| Crystal | Space group | Case | Method | Result |
|---|---|---|---|---|
| trigonal Sn5Si3 | P3m1, #156 | - | DFT (r2SCAN) | volume per atom 29 Å3/atom |
| orthorhombic Sn3HfTi2O9 | Cmmm, #65 | pressure: 2 GPa | DFT (PBE) | calculated Eg (direct) 1.514 eV |